Q: What does DFT-PBEsol give for BrCl3Cu4 in P3m1 ([1-100] axis strained uniaxially by -1.2%) (remark: doubtful)?
A: The uniaxial stress, positive in tension is -0.434 GPa.

Task: estimate the DFT-PBE result for AgFeO2 (silver iron oxide) in Cmcm ([100] axis strained uniaxially by +2%) (remark: doubtful).
Answer: uniaxial stress, positive in tension 2.688 GPa

Task: estimate the DFT-PBEsol result for CuN2RbTi in P-4m2 ([001] axis strained uniaxially by -0.75%) (remark: doubtful).
Answer: uniaxial stress, positive in tension -0.890 GPa

Q: What does DFT-r2SCAN give for MoO6W in P21 ([100] axis strained uniaxially by +0.75%)?
A: The uniaxial stress, positive in tension is 0.517 GPa.

Q: What does DFT-PBE give for AuCuCd2Pb2 in F222 (-3% uniaxial strain along [001]) (remark: doubtful)?
A: The uniaxial stress, positive in tension is -1.305 GPa.

Task: estimate the PBE+D3 result for BiSb in P21/m (-3% uniaxial strain along [001], other dimensions held).
Answer: uniaxial stress, positive in tension -3.673 GPa

Q: What does DFT-PBE give for Ge3N8PbSi2 in Pm (-3.6% axial strain along [010] at fixed cross-section)?
A: The uniaxial stress, positive in tension is -14.21 GPa.

Q: What does DFT-PBEsol give for Ca2Cd6GeSi in P4mm ([001] axis strained uniaxially by -0.8%)?
A: The uniaxial stress, positive in tension is -0.555 GPa.

Task: estimate the DFT-PBEsol result for Co5Cu in P-62m (+3.6% uniaxial strain along [1-100]) (remark: doubtful).
Answer: uniaxial stress, positive in tension 8.181 GPa

Q: What does DFT-PBE give for Sc2InN3 in Immm (-3% uniaxial strain along [010], other dimensions held)?
A: The uniaxial stress, positive in tension is -11.11 GPa.

Task: estimate the PET-OMat-S (machine-learned potential) result for Co2PdPt in Cmmm ([001] axis strained uniaxially by +1%).
Answer: uniaxial stress, positive in tension 2.556 GPa

Q: What does rev-vdW-DF2 give for Ga4GeTe7 in P-3m1 ([1-100] axis strained uniaxially by -1%)?
A: The uniaxial stress, positive in tension is -0.369 GPa.

Q: What does DFT-PBEsol give for PbCd2S3 in Cc (-3.6% uniaxial strain along [010], other dimensions held)?
A: The uniaxial stress, positive in tension is -2.689 GPa.

Q: What does DFT-PBEsol give for Al5CuNi2Ru2 in P2/m ([001] axis strained uniaxially by -2.4%) (remark: doubtful)?
A: The uniaxial stress, positive in tension is -4.803 GPa.

Q: What does DFT-PBE give for BiGeMgP in R3m ([1-100] axis strained uniaxially by +0.8%) (remark: doubtful: the k-mesh, or the interpolation on it, may be too coarse)?
A: The uniaxial stress, positive in tension is 0.637 GPa.

Task: estimate the DFT-PBEsol result for AlN3Sc2 in C2/m (-4.5% axial strain along [100] at fixed cross-section).
Answer: uniaxial stress, positive in tension -23.22 GPa

Task: estimate the DFT-PBEsol result for 2H-copper indium oxide (+3% axial strain along [0001] at fixed cross-section).
Answer: uniaxial stress, positive in tension 9.445 GPa

Q: What does DFT-PBEsol give for FeB (iron monoboride) in Pnma ([100] axis strained uniaxially by -4.5%) (remark: doubtful)?
A: The uniaxial stress, positive in tension is -5.031 GPa.

Task: estimate the DFT-PBEsol result for AgInSn2 in P-6m2 (-3% axial strain along [11-20] at fixed cross-section).
Answer: uniaxial stress, positive in tension -2.131 GPa

Task: estimate the DFT-PBEsol result for Cu in Fm-3m (+2.4% uniaxial strain along [111], other dimensions held) (remark: doubtful).
Answer: uniaxial stress, positive in tension 6.282 GPa

Task: estimate the DFT-PBE result for GeO8Si2Sn in Cmm2 ([100] axis strained uniaxially by -3%).
Answer: uniaxial stress, positive in tension -13.26 GPa

Task: estimate the DFT-PBE result for Cd5SSe5Zn in Pm (+3.6% axial strain along [010] at fixed cross-section).
Answer: uniaxial stress, positive in tension 2.397 GPa

Q: What does DFT-PBEsol give for Mo2O12ReW in I4mm ([001] axis strained uniaxially by +2.4%)?
A: The uniaxial stress, positive in tension is 2.273 GPa.

Task: estimate the DFT-PBE result for Ag2InMg in Fm-3m ([111] axis strained uniaxially by -4.5%).
Answer: uniaxial stress, positive in tension -6.978 GPa

Q: What does DFT-PBEsol give for AsCuF3Li4 in P6/mmm (+2.25% axial strain along [0001] at fixed cross-section) (remark: doubtful)?
A: The uniaxial stress, positive in tension is 2.158 GPa.

Q: What does DFT-PBE give for Sr2CuO3 in Immm (-0.75% uniaxial strain along [010]) (remark: doubtful)?
A: The uniaxial stress, positive in tension is -1.020 GPa.

Task: estimate the DFT-PBEsol result for FeTe2Zr6 in P-62m ([1-100] axis strained uniaxially by +3%) (remark: doubtful).
Answer: uniaxial stress, positive in tension 4.370 GPa

Task: estimate the DFT-PBE result for Ge2N2O in Cmc21 (+2.4% axial strain along [001] at fixed cross-section).
Answer: uniaxial stress, positive in tension 5.528 GPa

Task: estimate the DFT-PBE result for AlGaO3 in R3c (-3% axial strain along [0001] at fixed cross-section) (remark: doubtful).
Answer: uniaxial stress, positive in tension -11.60 GPa

Task: estimate the DFT-PBE result for stannite-type Cu2HgSiTe4 (+1.5% axial strain along [110] at fixed cross-section) (remark: doubtful).
Answer: uniaxial stress, positive in tension 1.059 GPa

Task: estimate the DFT-PBE result for Cd3MgO4 in P3m1 ([0001] axis strained uniaxially by +0.5%).
Answer: uniaxial stress, positive in tension 0.409 GPa

Q: What does DFT-PBEsol give for FeMnNi9Pt in Amm2 ([100] axis strained uniaxially by +4.5%) (remark: doubtful)?
A: The uniaxial stress, positive in tension is 7.738 GPa.